First-principles data

Within DFT (r2SCAN), a (012)-oriented orthorhombic Pd1 Tm1 Y1 surface (Pnma, No. 62) is found to have a surface energy σ of 1.2 J m⁻².
a (40-1)-oriented monoclinic Pb1 Sb31 Si16 Zn16 surface (C2, No. 5) was studied in DFT (r2SCAN), where its surface energy σ equals 0.7 J m⁻².
a (110)-oriented tetragonal Ga5 Rh1 surface (I4/mcm, No. 140) was studied in DFT (r2SCAN), where its surface energy σ equals 0.8 J m⁻².
Within r2SCAN+U+rVV10, a (100)-oriented crednerite CuMnO2 surface is found to have a surface energy σ of 0.6 J m⁻².